First-principles data

formula	space group	case	method	remark	formation energy [eV]
Sn3GeO5	P2_1, monoclinic	neutral O vacancy (V(O)) (site 2 of 5), vs. pure elements, 36 atoms/cell	r2SCAN	-	3.48
PtNi3Al4	I4/mmm	neutral Al-on-Pt antisite, 32-atom cell, from the pure elements	r2SCAN+SOC	doubtful: it includes the strain energy of another functional's geometry	2.44
ZrTi4VN6	P1	neutral Ti vacancy (site 3 of 4), 36-atom cell, from the pure elements	SevenNet-l3i5 (machine-learned potential)	-	3.27
Pt5Cu7	C2/m	neutral Cu-on-Pt antisite (site 3 of 3), 36-atom cell, Pt-rich	PBEsol	-	0.22
AlGa2InAs4	Amm2, orthorhombic	neutral Ga-on-As antisite defect (Ga(As)) (next to 2 Ga and 2 In), vs. pure elements, 64 atoms/cell	SevenNet-l3i5 (machine-learned potential)	-	1.26
Al2GaBP4	P3m1, trigonal	neutral B vacancy (V(B)), vs. pure elements, 32 atoms/cell	r2SCAN	doubtful: the cell, or its vacuum, may be too small for this result	1.04
SrIr4Zn8	C2/m	neutral Ir vacancy, 26-atom cell, from the pure elements	r2SCAN	-	1.55
Ta2ZrHfSe8	-	neutral Se vacancy (V(Se)) (next to 1 Ta and 2 Zr) in a sheet, vs. pure elements, 36 atoms/cell	MACE-MPA-0 (machine-learned potential)	doubtful	2.57
InPtMg2Sr	I4mm, tetragonal	neutral Mg-on-Pt antisite defect (Mg(Pt)), vs. pure elements, 25 atoms/cell	HSE06	doubtful: it includes the strain energy of another functional's geometry	2.49
PdCsO6I	P312, trigonal	neutral Kr interstitial (Kr(i)), vs. pure elements, 27 atoms/cell	PBEsol	-	1.02
ZnPd5Hf	P4/mmm, tetragonal	neutral Hf vacancy (V(Hf)), vs. pure elements, 28 atoms/cell	rVV10+SOC	doubtful: it includes the strain energy of another functional's geometry	4.86
AlIn3P2Sb2	Amm2, orthorhombic	neutral Al-on-In antisite defect (Al(In)) (site 2 of 2), vs. pure elements, 32 atoms/cell	PET-OMat-S (machine-learned potential)	-	-0.33
CuRbCl3	C2/c, monoclinic	neutral Cl vacancy (V(Cl)) (site 2 of 3), vs. pure elements, 40 atoms/cell	HSE06	doubtful: it includes the strain energy of another functional's geometry	1.55
Al2Cu3Pt2	R3m, rhombohedral	neutral Cu vacancy (V(Cu)) (next to 6 Al and 6 Cu), vs. pure elements, 28 atoms/cell	r2SCAN+D3(BJ)-ATM	doubtful: it includes the strain energy of another functional's geometry	1.17
VLiN2	I-42d, tetragonal	neutral vanadium-on-Li antisite defect, vs. pure elements, 40 atoms/cell	LDA	doubtful: it includes the strain energy of another functional's geometry	0.52
Ti5NbO12	C2/m, monoclinic	neutral Ti vacancy (V(Ti)) (site 2 of 3), vs. pure elements, 36 atoms/cell	r2SCAN	-	10.53